Compound	System	Theory	Remark	Energy of the oxygen vacancy filling reaction with half a molecule of N2 (defect charge 0 unfilled and -1 filled, Fermi level at the conduction band minimum, negative if favoured) [eV]	Energy of the oxygen vacancy filling reaction with half a molecule of N2 (defect charge +2 unfilled and -1 filled, Fermi level at the conduction band minimum, negative if favoured) [eV]
N on O's site in amorphous InGaZnO4	at an O site originally bonded to Ga at 1.86 Å, Zn at 1.97 Å, In at 2.21 Å	r²SCAN	a learned potential made the glass; not checked against measurements, and a related check on crystals missed; one site in one model	-0.06	0.14